Formula & Symmetry & Method & Result \\
\hline
CdPb$_{4}$S$_{4}$Se & R3m, No. 160 & PET-OMAD-S (machine-learned potential) & Hill shear modulus 21.77 GPa; Young's modulus (Voigt–Reuss–Hill average) 57.79 GPa; C$_{11}$ 79.82 GPa; C$_{12}$ 40.11 GPa; C$_{13}$ 46.46 GPa; C$_{33}$ 76.97 GPa \\
Mo$_{5}$Si$_{2}$V & P-4m2, No. 115 & MACE-MPA-0 (machine-learned potential) & Hill shear modulus 119.7 GPa; Young's modulus (Voigt–Reuss–Hill average) 311.6 GPa; C$_{11}$ 464.9 GPa; C$_{12}$ 173.1 GPa; C$_{13}$ 161.8 GPa; C$_{33}$ 438.3 GPa \\
Ba$_{2}$S$_{3}$Sr & P-3m1, No. 164 & PET-OMAD-S (machine-learned potential) & Hill shear modulus 25.82 GPa; Young's modulus (Voigt–Reuss–Hill average) 65.42 GPa; C$_{11}$ 78.37 GPa; C$_{12}$ 26.42 GPa; C$_{13}$ 34.80 GPa; C$_{33}$ 72.16 GPa \\
N$_{2}$Na$_{2}$Si & C2/m, No. 12 & PET-OMat-S+D3(BJ) (machine-learned potential) & Hill shear modulus 23.70 GPa; Young's modulus (Voigt–Reuss–Hill average) 60.18 GPa; isotropic Poisson ratio (VRH) 0.270; longitudinal sound speed in the polycrystalline material 5.789 km s⁻¹; transverse sound velocity v$_{t}$ of the polycrystalline aggregate 3.252 km s⁻¹; Debye temperature from elastic constants 435.6 K \\